According to DFT-r2SCAN, Cr2Ni6Ru (C2/m) has a volume of 11.4 Å³ per atom.
According to DFT-r2SCAN, tetragonal In2Pd2Ba (#139) has a permittivity at 633 nm (ε1) of -10 and a permittivity at 633 nm (ε2) of 9.5.
At the DFT-HSE06 level, monoclinic CuAg4Cl8 (#12) shows a computed gap of one spin of 1.41 eV.
According to r2SCAN with spin–orbit coupling, orthorhombic Co5V (#65) has an orbital moments (spins along b, V) of -0.017 μB and an orbital moments (spins along c, V) of -0.021 μB.